Calculated properties

NbSi (210) (Pnma)
functional: DFT (r2SCAN)
γ_surf: 1.31 J/m²